First-principles data

- monoclinic BaSbO₃ (space group C2/m): DFT (r2SCAN) (remark: doubtful) hole mass (harmonic mean over directions) 0.659 m_e
- orthorhombic Mg₃CdO₄ (space group Imm2): optPBE-vdW hole mass (harmonic mean over directions) 2.012 m_e
- tetragonal CsNa₂BN₂ (space group I4/mmm): MS1 hole mass (harmonic mean over directions) 2.869 m_e
- orthorhombic Rb₂Na₂HfS₄ (space group C222): DFT (PBEsol) hole mass (harmonic mean over directions) 1.675 m_e
- Cu2CdSiSe2Te2 (space group C2): PBEsol+D3 hole mass (harmonic mean over directions) 0.132 m_e
- tetragonal InB₂N₂P (space group I-4m2): vdW-DF2 hole mass (harmonic mean over directions) 0.272 m_e
- rhombohedral Mg₃ZnSe₄ (space group R-3m): DFT (r2SCAN) hole mass (harmonic mean over directions) 0.610 m_e
- monoclinic CsRbAuP (space group P2₁/m): r2SCAN+D3(BJ)-ATM hole mass (harmonic mean over directions) 1.133 m_e
- trigonal K₂BaMnBr₆ (space group P-3m1): DFT (PBEsol) (remark: doubtful) hole mass (harmonic mean over directions) 2.112 m_e
- tetragonal B₂NP (space group I-42d): GLLB-SC hole mass (harmonic mean over directions) 0.942 m_e
- monoclinic Sc₂Hf₂O₇ (space group C2/m): DFT (PBEsol) hole mass (harmonic mean over directions) 1.899 m_e
- Cs3RbNa2As2 (space group P3m1): DFT-LDA hole mass (harmonic mean over directions) 1.883 m_e
- trigonal HgCd₃STe₃ (space group P3m1): DFT (r2SCAN) (remark: doubtful: the gap is so narrow that the bands may be inverted) hole mass (harmonic mean over directions) 0.117 m_e
- monoclinic CsRbPb₂F₆ (space group Pm): DFT (PBEsol) (remark: doubtful) hole mass (harmonic mean over directions) 1.815 m_e
- rhombohedral Ba₂YSbO₆ (space group R-3): DFT-LDA (remark: doubtful) hole mass (harmonic mean over directions) 2.612 m_e
- rhombohedral ZrSn₃S₈ (space group R-3m): GAM hole mass (harmonic mean over directions) 1.121 m_e